First-principles data

* VSiO3 (001) surface in C2/c, monoclinic, 9.9 Å film: DFT (PBEsol) (remark: not the ground state) magnetic moment per atom 0.50 μB per atom
* MAX-phase GaMo2C, nickel replacing molybdenum, 1 in 16: r2SCAN meta-GGA unit-cell edge length a 3.049 angstrom, cell parameter along the c axis 13.04 angstrom, mean distance between the dopant and its 3 nearest neighbours 2.023 angstrom, ΔV/V (per-atom volumes) -1.099 %